With r2SCAN+U+rVV10, we obtain for Br3CrTl (Pm-3m, cubic) an interband ε2 (0.5 eV) of 4.0, an interband ε2 (0.75 eV) of 8.3, an interband ε2 (1 eV) of 3.8, an interband ε2 (1.25 eV) of 0.94, an interband ε2 (1.5 eV) of 0.34 and an interband ε2 (2 eV) of 0.14.